Calculated properties

Formula & Symmetry & System & Theory & Remark & Axial ⁹¹Zr hyperfine coupling b (A∥ = a + 2b) [MHz] \\
\hline
m-ZrO₂ & - & Mn_Zr, charge -1, spin 2, about C1 symmetry, nucleus: Zr with 7 O at 2.06 to 2.31 Å, 3.3 Å from the atom with the most spin & HSE06 & hardly checked against measurements for such a metal; the isotropic part lacks core polarization & -0.32 \\
HfZrO₄ & Pc, monoclinic & (V_O + Ta_Hf) complex, polar orthorhombic phase, Hf and Zr in alternate (001) planes, charge 0, spin 1/2, on the O site with 2 Hf and 2 Zr at a mean 2.19 Å, about C1 symmetry, nucleus: Zr with 6 O at 2.07 to 2.21 Å, 3.32 Å from the atom with the most spin & DD-PBE0 on HSE06 geometries & hardly checked against measurements for such a metal; the isotropic part lacks core polarization & -1.53 \\